First-principles data

According to harmonic transition-state theory on rev-vdW-DF2, CH3N(ads) → CH3(ads) + N(ads) on the Mo(321) surface (remark: this method missed its lab check on barriers) has a log10 of the rate constant of the forward reaction in s⁻¹ at 200 °C of -2.1, a log10 of the rate constant of the forward reaction in s⁻¹ at 300 °C of 0.5, a log10 of the rate constant of the forward reaction in s⁻¹ at 400 °C of 2.3 and a log10 of the backward rate constant in site⁻¹ s⁻¹ at 300 °C and unit coverages of -6.2.
At the PBE0-D3(BJ)/SMD//B3LYP-D4 level, the aqueous cleavage of the Si-H bond of Si(OSiH3)3-H (a cluster model of silicon's native oxide) by water (helped by ethylenediamine) (microsolvated by 3 extra waters, 1 mol/L etchant, associative route) (remark: this method missed its lab check) shows a ΔG‡ at 25 °C (maximum rise in G from the reactants or any prior minimum) of 57.9 kJ mol⁻¹ and a log10(k_Eyring/s⁻¹) per bond at 25 °C with 1 mol/L etchant of 2.7.
According to r2SCAN+rVV10, the band of the Si-H stretch of SiH bonded to three Si (4 modes per cell) on silicon (100)-(2×1) surface with one NH2 group and one hydrogen atom per dimer and the groups lined up on one side of the row (1.2 nm² surface cell) has an intensity-weighted ⟨ν̃_harm⟩ of 2127 cm⁻¹, a Morse estimate of the anharmonic vibrational wave number of 2045 cm⁻¹ and an ω_harm (D in place of H) of 1530 cm⁻¹.
According to DFT (PBEsol), the band of the Al-O stretch of OH bonded to two Al and Hf (mixed with the motion of the slab's own bonds; skeletal bend at Al bonded to six O; one mode per cell) at the reacting site before the step O-HfCl3* + H2O → O-HfCl2(OH)* + HCl (earlier: HfCl4 binds at O-H and loses Cl as HCl) on hydroxylated α-Al2O3(0001) surface with 15.3 bridging OH groups per nm² (1.4 nm² surface cell) (remark: not checked against measurements; less sure, as it couples to atoms that were held; rough, from few k-points) has an IIR per cell (in-plane, x + y) of 280 km/mol.
According to DFT (r2SCAN), interstitial Ti in monoclinic HfO2 [P21/c] (net spin 0 μB at charge 0 and 1 μB at charge -1) (remark: the spin is unsure; a lower electronic state was found; such energies were too low in their lab check) has a vertical electron photoionization energy of the defect in charge state -1 of 1.09 eV.
At the DFT (r2SCAN) level, the 11 O atoms (those within 4 Å of the defect) at an O vacancy (charge 0; the missing O was bonded to 3 In and 1 Ga; nearest metals In at 1.7 Å, Ga at 1.8 Å, In at 2.4 Å, In at 2.6 Å and Zn at 3.3 Å) in reduced-density amorphous InGaZnO4 (ρ = 5.53 g cm⁻³) (remark: not checked against measurements; a learned potential made the glass) shows an average initial-state O 1s core-level binding energy shift relative to the same atoms in the defect-free structure of 0.00 eV.
At the harmonic transition-state theory on rev-vdW-DF2 level, the decomposition of chemisorbed or physisorbed AlClI3 to surface-bound AlClI2 and I on Al/Ir-terminated IrAl(110) (remark: this method missed its lab check on barriers; a bond is so stretched that an adsorbate may be little more than its pieces; the saddle has no imaginary mode on a rigid slab; further bonds break past the saddle) shows a log10 of the rate constant of the forward reaction in s⁻¹ at 200 °C of 12.0, a log10 of the rate constant of the forward reaction in s⁻¹ at 300 °C of 12.0 and a log10 of the rate constant of the forward reaction in s⁻¹ at 400 °C of 12.0.
According to PBE0-D3(BJ)/SMD//B3LYP-D4 with 12 explicit outer waters, the reaction [Cd(H2O)7]²⁺ + C6H4O2²⁻ ⇌ [Cd(C6H4O2)(H2O)3] + 4 H2O in aqueous solution (ligand, in any protonation state: catecholate) (remark: the same calculation in ωB97M-V/SMD missed its lab check; the method's mean absolute error on like measurements is 2.2 log units) has a log10 K_assoc at T = 25 °C of 14.5.
At the transition-state theory on r2SCAN+rVV10 level, the reaction [C5H7O2]* + WCl5 → Cl* + [C5H7O2]WCl4* at a full inhibitor layer of acetylacetone (enol) (bound by Hacac → C5H7O2* + ½ H2; 2.7 per nm²) on clean tungsten (110) surface (supercell area 1.48 nm², p_gas = 10 Pa) (remark: not checked against measurements; from a constrained structure, not a true saddle; the adsorbed precursor is ionized, so this holds only at about one per cell; the top may be a constrained point on the way into the layer; with estimated vibrations) shows an Arrhenius Ea of the reaction from the adsorbed state at 400 °C of 0.94 eV, a log10 of the frequency factor for reaction of the adsorbed molecule in s⁻¹ at 400 °C of 12.6, a base-10 logarithm of the unimolecular rate constant from the adsorbed state in s⁻¹ at 400 °C of 5.6 and a log10 of forward reaction events per site per second at 400 °C, disregarding the reverse reaction of -0.3.
According to r2SCAN + Landauer transport, the asymmetric 21.8° tilt grain boundary about [0001], (5 -8 3 0)/(1 -1 0 0) in hcp Ru (remark: this method missed its lab check) has a specific resistance of 0.720 fΩ m², a mean electron reflection probability for incidence from the (5 -8 3 0) grain of 51.6 %, a mean electron reflection probability for incidence from the (1 -1 0 0) grain of 49.8 % and a ballistic Landauer conductance per unit area of 0.7045 ×10¹⁵ S/m².
At the DFT (r2SCAN) level, an extra Pt atom in amorphous TiN (relaxed from the largest voids, mean over sites) (remark: not checked against measurements; a learned potential made the glass; the glass settled further at some sites) shows a formation energy with μ_Pt = E(bulk Pt) of 0.48 eV.
According to HSE06 on r2SCAN geometries, a Ga atom (bonded to 4 O; 3.79 Å from the defect) at interstitial H (charge -1; as H on metal; nearest metals In at 1.8 Å, In at 2.0 Å, Ga at 2.1 Å, In at 2.6 Å and In at 3.5 Å) in amorphous multicomponent oxide with In, Ga and Zn cations in a mole ratio of 4:2:3 (remark: such values missed their lab check; a learned potential made the glass; usually not the lowest form at this charge; the sign means little, as η is near 1) has a nuclear quadrupole coupling constant C_Q of ⁷¹Ga of -11.6 MHz.
At the HSE06+rVV10 on r2SCAN+rVV10 geometries level, one Ru atom on free-standing monolayer 1H-MoTe2 with O in place of one Te of the upper face (where it lands from above, in a periodic sheet of 63 atoms) shows a highest occupied level relative to vacuum on the atom side of -5.24 eV and an absolute LUMO level on the vacuum scale, atom side of -4.17 eV.
At the LAK level, HfMoP [No. 189] (r²SCAN geometry) shows an average Fermi velocity of 3.90 ×10⁵ m/s.
According to PBEsol + Boltzmann transport with a constant relaxation time, Ba5Pb3 [I4/mcm] (r2SCAN structure) (remark: the same calculation in r2SCAN missed its lab check on Hall coefficients for a constant mean free path; the structure isn't fully relaxed; so anisotropic that a polycrystal's value can lie far from the mean) has an ordinary Hall coefficient R0 at 295 K in a weak field parallel to a (negative for electron-like carriers) of -57.5 ×10⁻¹⁰ m³/C, a low-field ordinary Hall coefficient RH at 295 K for B ∥ c of 78.3 ×10⁻¹⁰ m³/C and an ordinary ⟨RH⟩ (295 K, B → 0, orientation average) of -12.3 ×10⁻¹⁰ m³/C.
According to PBEsol + Boltzmann transport with a constant relaxation time, Li2PdSb [F-43m] (r2SCAN structure) (remark: the same calculation in r2SCAN missed its lab check on Hall coefficients for a constant mean free path) has an ordinary RH (295 K, B → 0) of 2.16 ×10⁻¹⁰ m³/C.
At the HSE06 on r2SCAN geometries level, a Ga atom (bonded to 4 O; 3.10 Å from the defect) at interstitial H (charge -1; as a hydroxyl; nearest metals Zn at 2.5 Å, Ga at 2.5 Å, In at 2.8 Å, Zn at 2.8 Å and In at 3.0 Å) in amorphous multicomponent oxide with In, Ga and Zn cations in a mole ratio of 2:2:1 (remark: such values missed their lab check; a learned potential made the glass; metals trap two of the electrons, and in HSE06 such forms are almost never as stable as charge +1) shows a nuclear quadrupole coupling constant C_Q of ⁷¹Ga of -13.4 MHz.
According to hybrid DFT (HSE06), O on C's site next to a vacancy of C in 4H-SiC [P63mc] (4H polytype, charge +1, spin 1/2, on the hexagonal site of C and the quasi-cubic site of C, about Cs symmetry, nucleus: Si with 4 C at 1.88 to 1.90 Å, 3.06 Å from the atom with the most spin, mean of 2 alike) (remark: the isotropic part lacks core polarization) has an eigenvalue of A(²⁹Si) closest to zero of -17.6 MHz, a ²⁹Si A-tensor principal component of second-largest magnitude of -18.2 MHz and a ²⁹Si A-tensor eigenvalue of greatest magnitude of -25.3 MHz.
At the B2GP-PLYP-D3(BJ)//ωB97X-D3(BJ) level, Br⁻ production by DEA to gas-phase YBr2 with YBr as the neutral fragment (remark: not checked against measurements) shows a 0 K thermochemical threshold energy of 1.14 eV.
According to r2SCAN+rVV10, β-Si3N4(10-10) after exchange of 6.0 N/nm² for F at a F:N ratio of 3:1, starting from the bare surface (1.32 nm² supercell) (remark: a rebuilt layer, which a real surface needn't reach; from a provisional projection) has an ICOHP before modification, averaged over the intact back bonds between N and lifted surface Si bound to 1 added F of -8.90 eV and a mean ICOHP per surviving Si–N back bond on the modified surface (lifted surface Si bonded to 1 of the added F atoms) of -8.17 eV.
At the HSE06 ΔSCF level, an O atom (bonded to 2 Si at 1.63 to 1.65 Å with an angle of 132°; 3.3 Å from the defect's centre; 1.8 Å into the amorphous SiO2 from the interface) at an O vacancy (charge 0; 0.3 Å into the Si0.75Ge0.25 from the interface) in a stack of SiO2/strained-Si0.75Ge0.25(001) (in-plane lattice constant of Si) (remark: atoms' shifts narrowly missed their lab check; one small model of the interface; the alloy is an ordered stand-in) shows an O 1s chemical shift from the average binding energy in the bulk-like region of the amorphous SiO2 in the absence of the defect of -0.75 eV.
At the transition-state theory on ωB97M-V//r2SCAN+rVV10 level, the reaction O-H* + Mo(MeCp)(CO)2(NO) → O-Mo(CO)2(NO)* + MeCpH (Mo(MeCp)(CO)2(NO) = dicarbonyl(methylcyclopentadienyl)(nitrosyl)molybdenum) on amorphous SiO2 film surface with an areal OH density of 4.1/nm² (supercell area 1.45 nm², p_gas = 10 Pa) (remark: r2SCAN+rVV10 missed its lab check on sticking probabilities; one patch of a glass that a learned potential made; the slab has a lower form) shows an Arrhenius Ea of the reaction from the adsorbed state at 250 °C of 2.06 eV, a base-10 logarithm of the unimolecular rate constant from the adsorbed state in s⁻¹ at 250 °C of -5.6, a log10 of the reverse rate constant in s⁻¹ at 250 °C of 2.5 and a log10 of the reaction probability per surface collision at 250 °C of -12.9.
At the B2GP-PLYP-D3(BJ)//ωB97X-D3(BJ) level, the gas-phase dissociative ionization e⁻ + MoCpBr2 → MoBr2 + Cp⁺ + 2 e⁻ (remark: not checked against measurements) shows a 0 K thermochemical threshold energy of 12.21 eV.
According to r2SCAN+rVV10//rev-vdW-DF2, the NO adsorbate on an ε-TaN(10-11) slab with N termination (remark: the same calculation in rev-vdW-DF2 missed its lab check) has a ΔE_ads (negative for stable adsorption) of -4.65 eV and a formation energy taking NH3(g), H2O(g) and H2(g) as reference states of -0.19 eV.